Calculated properties

At the HSE06 level, a vacancy of O next to a vacancy of O in HfZrO4 [Pc] (on the O site with 2 Hf + 2 Zr neighbours at a mean 2.19 Å and the O site with 2 Hf + 2 Zr neighbours at a mean 2.19 Å, net spin 0 μB at charge 0 and 1 μB at charge -1, in a metastable form at charge 0) (remark: one charge is never the lowest (negative U)) shows a (0/1-) acceptor level above the valence band of 4.96 eV and a (0/1-) acceptor level below the conduction band of 0.66 eV. According to LAK on r2SCAN geometries, a Ga atom (neighbours O at 1.82, 1.82 and 1.95 Å; nearest metal In at 3.05 Å; 1.74 Å from the defect) with the most spin in its sphere at an O vacancy (charge +1; the missing O was bonded to 2 In and 1 Ga; nearest metals Ga at 1.7 Å, In at 2.3 Å, In at 2.4 Å, In at 3.1 Å and Ga at 3.5 Å) in non-crystalline In-Ga oxide of metal composition In:Ga = 3:1 (remark: not checked against measurements; a learned potential made the glass; the isotropic part lacks core polarization; this form is never the stable one in HSE06) has an isotropic hyperfine parameter for ⁶⁹Ga of 1808 MHz, a smallest-magnitude ⁶⁹Ga A-tensor principal value of 1734 MHz, an intermediate-magnitude principal value of the ⁶⁹Ga hyperfine tensor of 1736 MHz and a principal value of A(⁶⁹Ga) with the largest magnitude of 1954 MHz. According to harmonic transition-state theory on RPBE//rev-vdW-DF2, dissociation of adsorbed Al(N(CH3)2)2(Cp) into Al(N(CH3)2)(Cp) and N(CH3)2, both adsorbed, on Al-terminated RuAl(100) (remark: an adsorbate's ring lies on the surface, and has nearly left its metal) has a 200 °C forward rate constant, log10(k/s⁻¹) of 6.2, a 300 °C forward rate constant, log10(k/s⁻¹) of 7.5 and a 400 °C forward rate constant, log10(k/s⁻¹) of 8.4. According to rev-vdW-DF2//r2SCAN+rVV10, the reconstructed clean β-Si3N4(0001) surface after adsorption of 5.3 H/nm² (1.50 nm² surface cell) (remark: a rebuilt layer, which a real surface needn't reach) has a modification-induced vacuum level shift, measured against the potential deep inside the slab of -0.99 eV. At the transition-state theory with Eckart tunneling on PW6B95-D3(BJ)//ωB97X-D3(BJ) level, the gas-phase protolysis Nb((CH3)3CN)(N(CH3)2)3 + H2O2 → Nb((CH3)3CN)(N(CH3)2)2(OOH) + HN(CH3)2 (remark: the same calculation in ωB97M-V missed its lab check on rates; part of the path wasn't followed, so the barrier may be higher; overstated, as the saddle lies below the reactants) shows a log10 of the bimolecular rate constant in cm³/(molecule·s) at 100 °C (high-pressure limit) of -11.9, a log10 of the bimolecular rate constant in cm³/(molecule·s) at 200 °C (high-pressure limit) of -12.5, a log10 of the bimolecular rate constant in cm³/(molecule·s) at 300 °C (high-pressure limit) of -12.9 and a log10 of the bimolecular rate constant in cm³/(molecule·s) at 400 °C (high-pressure limit) of -13.2. According to r2SCAN+rVV10 on r2SCAN geometries, the recoil ejection of Ti from the surface of initially bare TiN(100), then modified (N replaced by O: 2.8 per nm²) (kick along the outward normal to the Ti atom, which has 3 Ti-N and 2 Ti-O bonds to the surface and lies 0.22 Å below the highest atom, 0.71 nm² cell at 0 K) (remark: not checked against measurements; the free atom's calculated spin isn't the real one's) has an energy required to fully detach neutral Ti without re-optimisation of any atomic positions of 8.52 eV. At the DD-PBE0 on HSE06 geometries level, an Y–H defect pair (Y_Hf–H_i) in monoclinic HfO2 [P2_1/c, monoclinic] (charge +1, spin 1/2, about C1 symmetry, nucleus: O with 3 Hf at 2.04 to 2.16 Å, 2.71 Å from the atom with the most spin) shows an a_iso(¹⁷O) of -12.2 MHz, an anisotropic ¹⁷O hyperfine coupling constant b (A∥ = a + 2b) of -13.4 MHz, a ¹⁷O nuclear quadrupole coupling e²Qq/h of -1.46 MHz and a local spin population from Voronoi analysis of 0.078 electrons. At the harmonic transition-state theory on r2SCAN+rVV10//rev-vdW-DF2 level, CH2CCHNH* → CH2CCHN* + H*, Al/Cu-terminated θ-CuAl2(101) (remark: the same calculation in rev-vdW-DF2 missed its lab check on barriers) shows a 200 °C forward rate constant, log10(k/s⁻¹) of -5.9, a 300 °C forward rate constant, log10(k/s⁻¹) of -2.6 and a 400 °C forward rate constant, log10(k/s⁻¹) of -0.2. At the ωB97M-V//ωB97X-D3(BJ) level, the gas-phase ligand exchange W((CH3)3CN)2(N(CH3)2)2 + BH3 → WH((CH3)3CN)2(N(CH3)2) + BH2N(CH3)2 shows a κ_Eckart (highest TS, 100 °C) of 1, a κ_Eckart (highest TS, 200 °C) of 1, a κ_Eckart (highest TS, 300 °C) of 1 and a κ_Eckart (highest TS, 400 °C) of 1. At the PBEsol level, the band of the bend of HfH bonded to two Cl and two O (mixed with the motion of the slab's own bonds; Si-O stretch of OH bonded to Hf and Si; one mode per cell) at the reacting site after the step O-HfCl3* + H2 → O-HfHCl2* + HCl (earlier: HfCl4 binds at O-H and loses Cl as HCl) on SiO2(101) (α-cristobalite, 4.9 single silanols/nm²) (cell area 1.6 nm²) (remark: not checked against measurements; the product may have lower forms; less sure, as it couples to atoms that were held) shows an infrared intensity I⊥ (per cell, field perpendicular to the surface plane) of 130 km/mol. At the r2SCAN+rVV10 level, the reaction Ti-O + H2S → Ti-SH + H-O of one molecule with one Ti-O bond in amorphous phase of TiO2 (TS, one representative scissile bond (originally 1.96 Å), attacked Ti centre bound to 6 O, leaving-group O bound to 3 Ti at 99° and 102° to the scissile bond) (remark: a learned potential made the glass; other bonds change too; the attacked bond doesn't fully break) shows a net charge on the attacked Ti by Bader partitioning of 2.26 e, a Bader effective charge of the departing O atom of -1.16 e, a net Bader charge on the reacting molecule's S of -0.20 e and a QTAIM charge of the transferred H atom of 0.33 e. At the r2SCAN ΔSCF on r2SCAN+rVV10 geometries level, a surface O atom (bonded to O and 2 In; 1.2 Å below the adsorbate-free surface's top heavy atom) beside reacted F2 (split into 2 × F (on In)) on uncovered (111) face of In2O3 in its bixbyite form (θ = 0.56 nm⁻²) (remark: its lab check passed, but had no case like this; other products may be lower; less sure, as electrons probably drifted into a level that the hole pulls down) shows an EB(O 1s) (adsorbate-free surface E_vac = 0, calibrated to one experimental line) of 537.45 eV, a binding energy offset of the oxygen 1s photoemission peak from the substrate's own peak of 2.51 eV and a final-state contribution to the O 1s core-level shift relative to the substrate peak of 0.45 eV. According to HSE06, Fe on Ga's site next to Sn on Ga's site in wurtzite GaN [P63mc] (in its lowest form at each charge) (remark: not checked against measurements) has a formation energy change ΔE_form of the defect in charge state 0 for a -1.5% hydrostatic change in cell volume of 170 meV, a formation energy change ΔE_form of the defect in charge state 0 for a +1.5% hydrostatic change in cell volume of -166 meV, a change in defect formation energy at -2% biaxial strain in the (001) plane for charge state 0 of 379 meV, a change in defect formation energy at +2% biaxial strain in the (001) plane for charge state 0 of -383 meV, a change in defect formation energy at -1% strain under uniaxial stress along [100] for charge state 0, most favorable orientation of 57 meV and a change in defect formation energy at +1% strain under uniaxial stress along [100] for charge state 0, most favorable orientation of -74 meV. According to r2SCAN + T-matrix and Boltzmann transport, Ti on B's site in cubic BAs [F-43m] (charge -1, 2 unpaired electrons, Ti relaxed off the site, like an interstitial beside a vacancy, no free-carrier scattering) (remark: this method missed its lab check on dopants that give free carriers; leaves out scattering by the defect's spin or reorientation) has a kL (300 K, defect conc. 1e17 cm⁻³) of 1380 W m-1 K-1, a kL (300 K, defect conc. 1e18 cm⁻³) of 946 W m-1 K-1, a phononic thermal conductivity at room temperature with 1 × 10¹⁹ defects per cubic centimetre of 298 W m-1 K-1, a lattice heat conductivity for 1 × 10²⁰ defects per cubic centimetre at room temperature of 92.9 W m-1 K-1 and a κL at room temperature with 1 × 10²¹ defects/cm³ of 40.0 W m-1 K-1. According to rev-vdW-DF2, outward migration of sulfur at Ta(110) (1.6 sulfur atoms per square nanometer, reaching the best surface site from the best buried site no deeper than 2.15 Å) (remark: not checked against measurements; a host atom moved far off its site; the saddle leads to a state with a displaced host atom) has an overall activation energy (no ZPE) of 0.22 eV, a zero-point energy correction to the barrier of -0.02 eV and a pre-exponential factor at 300 °C of 6.8e+12 s⁻¹. According to r2SCAN+rVV10, a parallel bilayer of CdI2-type ZnCl2 on HfS2 with its upper layer shifted 7/12 of the cell's long diagonal from AbC CaB stacking (strain-matched to a common lattice, stacking letters run upward with anion sites capitalized, AbC AbC falls at 1/3) (remark: not checked against measurements) has a total energy referenced to the AbC AbC stacking order of 12.12 meV per unit cell, an interlayer separation measured between the facing planes of atoms of 3.183 Å and an electrostatic potential difference (vacuum above minus vacuum below) of 57.7 mV. According to HSE06, near-interface O vacancy in HfSiO4/Si(001) (5.6 Å into the amorphous HfSiO4 from interface 1, the upper (001) face of Si against HfSiO4, at a site bonded to 1 Hf + 1 Si, Fermi level at the VBM of Si, against O2 molecules) (remark: one site in one model; not checked against measurements) has a formation energy of the +1 charge state of 5.92 eV and a formation energy of the 0 charge state of 5.62 eV. According to r2SCAN+rVV10, one Ta atom adsorbed on bare NiSi(010) (Pnma, b < a and b < c) (remark: this method missed its lab check on barriers; the adatom is only metastable, as it can enter the surface; a lower site may have been missed; the adatom is metastable, as it's lower once it enters or rearranges the surface; it may sink or react before it hops; probably depends on the cell's size; the thin slab distorts; the surface is metastable, as it has a lower form) has a lowest-barrier direction's hop activation energy of 0.705 eV and a hopping diffusion barrier along the second easiest direction of 2.363 eV. At the r²SCAN level, a Ga atom (bonded to 4 O; 3.42 Å from the defect) at an O vacancy (charge +2; the missing O was bonded to 2 In and 1 Ga; nearest metals Ga at 2.0 Å, In at 2.1 Å, In at 2.5 Å, In at 3.0 Å and In at 3.2 Å) in non-crystalline In-Ga oxide of metal composition In:Ga = 1:2 (remark: not checked against measurements; a learned potential made the glass; without the cell's charged background, about 0.2 eV higher per unit of positive charge; with the core hole its sign may differ) shows a Ga 1s binding energy shift without final-state effects, relative to the Ga average in the defect-free film of 0.04 eV and a Ga 1s BE shift (initial state only, same atom, defective minus pristine) of 0.04 eV. According to PBEsol ΔSCF on r2SCAN+rVV10 geometries, an N atom (in C8H21N2Si; bonded to H, C and Si, and to Si of the surface) of reacted SiH2(NHtBu)2 (split into C8H21N2Si (on Si) and H (on Si)) on bare Si(100) slab with p(2×2) dimer buckling (θ = 0.42 nm⁻²) (remark: not checked against measurements; other products may be lower) has a core-level N 1s binding-energy shift (relative to N bonded to H, C and Si in gaseous SiH2(NHtBu)2) of 1.02 eV. At the r2SCAN on r2SCAN+rVV10 geometries level, a C atom (in a molecule with no bond to the surface; bonded to N and 2 C) of intact adsorbed aniline on Ru(0001), with a full layer of H in fcc hollows (coverage 0.99 per nm²) shows a net Bader charge of the carbon atom in the ground state of 0.38 e. At the r²SCAN level, an O atom (bonded to 1 In, 1 Ga and 2 Zn; 3.76 Å from the defect) at interstitial H (charge +1; as a hydroxyl; nearest metals Zn at 2.4 Å, In at 2.5 Å, Zn at 2.7 Å, In at 2.8 Å and Ga at 2.8 Å) in non-crystalline In–Ga–Zn oxide with [In]:[Ga]:[Zn] = 3:1:2 (remark: not checked against measurements; a learned potential made the glass; without the cell's charged background, about 0.2 eV higher per unit of positive charge; with the core hole its sign may differ) shows an O 1s binding energy shift without final-state effects, relative to the O average in the defect-free film of 0.98 eV and an O 1s BE shift (initial state only, same atom, defective minus pristine) of 0.23 eV. At the ωB97M-V/SMD//B3LYP-D4 level, Si-N bond breaking by H2O (NH3-assisted, aqueous, Si3N4 cluster model Si(NH2)(OH)2-NH2) (3 additional explicit H₂O, etchant at 1 mol L⁻¹, associative reaction path) (remark: this method missed its lab check) shows an electronic energy of the reactant complex relative to the isolated reactants of -40.7 kJ/mol, an electronic energy of the first transition state (Si–O bond formation with hydrogen transfer) with respect to the isolated reactants of -11.9 kJ/mol, an electronic energy of INT1 (adduct) relative to the isolated reactants of -47.7 kJ/mol, an electronic energy of the hydrogen-transfer transition state (TS2) referenced to the infinitely separated reactants of -43.3 kJ/mol, a ΔE_elec of INT2 (adduct) vs. separated reactants of -82.2 kJ/mol and a ΔE(TS3, Si–N cleavage) relative to isolated reactants of -57.0 kJ/mol. According to RPBE//r2SCAN+rVV10, the removal of one surface atom as CCl2(g) on diamond(100)-(2×1), with one H on each dimer atom, after replacing 11.9 H per nm² by Cl (1.01 nm² surface cell) (remark: not checked against measurements; an upper bound) has a removal energy at the easiest site found, with any ligands taken from the surface of 3.45 eV. At the HSE06 on r2SCAN geometries level, an O atom (bonded to 3 In and 1 Ga; 3.17 Å from the defect) at an O vacancy holding two H (charge +2; as one H on metal and a hydroxyl; the missing O was bonded to 2 In and 2 Zn; nearest metals In at 1.9 Å, Zn at 2.1 Å, Zn at 2.2 Å, In at 2.6 Å and Zn at 3.7 Å) in amorphous In-Ga-Zn oxide (In:Ga:Zn = 5:1:3) (remark: such values missed their lab check; a learned potential made the glass) shows an electric quadrupole coupling constant C_Q of the O-17 nucleus of -1.39 MHz. At the harmonic transition-state theory on r2SCAN+rVV10//rev-vdW-DF2 level, Si3H8(ads) → SiH3SiH2SiH2(ads) + H(ads) over EtCp-precovered (1.9 per nm²) Co/Si-terminated CoSi(100) (surface cell area 1.56 nm²) (remark: the same calculation in rev-vdW-DF2 missed its lab check on clean surfaces' barriers; it may split as it lands; the barrier may be too low, as DFT didn't follow the whole path; the slab's lower magnetic state isn't used) shows a 200 °C forward rate constant, log10(k/s⁻¹) of 8.3, a 300 °C forward rate constant, log10(k/s⁻¹) of 9.2 and a 400 °C forward rate constant, log10(k/s⁻¹) of 9.9. At the RPBE//rev-vdW-DF2 level, the reaction Rh(EtCp)(cod)* → Rh(cyclo[CCH2CH2CHCHCH2CH2CH])(EtCp)* + H* on Rh(211) precovered with 7.9 O per nm² (1.78 nm² cell, cod: 1,5-cyclooctadiene) (remark: the layer rearranges into a higher form than its reference, and a lower one may exist; it binds differently on the clean surface) shows a change in transition-state energy from the clean surface, with both energies relative to the gas of 1.48 eV. At the PBEsol ΔSCF on r2SCAN+rVV10 geometries level, a C atom (in a molecule with no bond to the surface; bonded to O and Co; one of 2 alike) of intact adsorbed CoCp(CO)2 on hydroxylated alpha-phase Al2O3 (0001) with 15.3 × 10¹⁴ bridging OH groups per cm² (θ = 0.73 nm⁻²) (remark: its lab check passed, but had no case like this; less sure, as electrons probably drifted into a level that the hole pulls down) shows an EB(C 1s) (adsorbate-free surface E_vac = 0, calibrated to one experimental line) of 292.13 eV. At the PBEsol on HSE06 geometries level, a Ca–Si defect pair (Ca_Al–Si_Al) in wurtzite AlN [P6_3mc, hexagonal] (charge +1, spin 1/2, about C1 symmetry, nucleus: Si with 4 N at 1.72 to 1.79 Å, part of the defect, 5.26 Å from the atom with the most spin) (remark: the isotropic part lacks core polarization) shows a ²⁹Si isotropic hyperfine coupling constant of 0.09 MHz and an axial component b of the ²⁹Si hyperfine tensor (A∥ = a + 2b) of -0.11 MHz. At the detailed balance with unit sticking on r2SCAN+rVV10//rev-vdW-DF2 level, cyclo[C(CH3)(SiCl3)CHCHCHCH] adsorbed on Sc/Si-terminated ScSi(010) (axes c < a < b) (remark: the same calculation in rev-vdW-DF2 missed its lab check on binding energies; some starts fell apart, so it may be short-lived) shows a log10 of the desorption rate constant in s⁻¹ at 200 °C of 2.4, a log10 of the desorption rate constant in s⁻¹ at 300 °C of 5.2 and a log10 of the desorption rate constant in s⁻¹ at 400 °C of 7.1. At the r2SCAN ΔSCF level, Be on Ga's site next to Hf on Ga's site in beta-Ga2O3 [C2/m] (charge 0, on the Ga site with 6 O at 1.94 to 2.08 Å and the Ga site with 4 O at 1.84 to 1.87 Å, atom: Hf with 6 O at 1.97 to 2.25 Å, part of the defect) (remark: such values missed their lab check, which had only other elements; the frozen core may make Hf's shifts 10 to 20% too large) shows a Hf 4f core-level binding energy shift relative to substitutional Hf on the Ga site in charge state +1 of -0.47 eV, an initial-state contribution to the Hf 4f core-level shift relative to substitutional Hf on the Ga site in charge state +1 of -0.47 eV and a final-state component of the Hf 4f CLS (vs. Hf_Ga with q = +1) of 0.00 eV. At the rev-vdW-DF2//r2SCAN+rVV10 level, the reaction Cr* + 3 F* + 2 Hhfac(g) → Cr vacancy + CrF(hfac)2(g) + 2 HF(g) at a top Cr atom (originally bonded to 5 F) on CrF3(01-12) at its fivefold site (1.27 nm² surface cell) (remark: r2SCAN+rVV10 missed its lab check on which materials etch; includes a rearrangement of the surface; its electronic state is in doubt) shows a total reaction energy per atom removed of 3.62 eV.